DFT results

Q: What does r2SCAN on HSE06 geometries give for interstitial N in BN (space group F-43m) (charge 0, spin 1/2, about D2 symmetry, nucleus: B with 4 N at 1.56 to 1.58 Å, 2.87 Å from the atom with the most spin, mean of 4 alike)?
A: The ¹¹B quadrupolar coupling constant CQ is -0.14 MHz and the ∫(ρ↑ − ρ↓) dV over the atom's Voronoi cell is 0.000 electrons.